DFT results

When Ta5Nb3Pt2 [Amm2] is calculated with r2SCAN+D3(BJ)+SOC, the volume is 17.1 Å³ per atom.
We ran RS-DDH on Sc2ZnO4 [R3m] (at 8 GPa) and found that its theoretical band gap is 5.18 eV.
When PtSnTe3S [P3m1] (+1% uniaxial strain along [11-20], other dimensions held) is calculated with r2SCAN+rVV10, the density of states within about 0.2 eV of the Fermi level is 0.347 states/eV per atom, the energy relative to the unstrained cell is 0.818 meV/atom and the uniaxial stress, positive in tension is 1.077 GPa.
When IrAsTe [P213] (on the lattice of IrSbTe) is calculated with WC, the theoretical smallest direct gap is 1.211 eV.
When Hf2PtS6 [P-3m1] (+2% uniaxial strain parallel to [11-20]) is calculated with r2SCAN+D3(BJ), the lowest optical phonon at the zone centre (negative if imaginary) is 21.16 cm⁻¹.
When In5NP4 [R3m] (-1.5% uniaxial strain parallel to [0001]) is calculated with SevenNet-0 (machine-learned potential), the lowest optical phonon at the zone centre (negative if imaginary) is 36.66 cm⁻¹.
We ran PBEsol on SrTeO4 [P2/c] and found that its mean electron mass is 0.50 electron masses.
When ScZrRuIr [F-43m] is calculated with MS-B86bl (remark: doubtful), the mean Fermi velocity is 3.649 10⁵ m/s.
When CoAlSi [P21/m] (under 3 GPa pressure) is calculated with HSE03, the volume is 13.0 Å³ per atom.
When Ti2CSi [P63/mmc] (+1.5% biaxial strain in the (0001) plane) is calculated with r2SCAN (remark: doubtful), the density of states within about 0.2 eV of the Fermi level is 0.380 states/eV per atom.
When Li2PdCu9 [P-3m1] is calculated with LDA (remark: doubtful: it includes the strain energy of another functional's geometry), the energy of formation is -0.05 eV per atom.
We ran r2SCAN+D3(BJ) on VMoS4 [Pm] (with the lattice vectors of ZrMoS4) and found that its lowest optical phonon at the zone centre (negative if imaginary) is 149.0 cm⁻¹.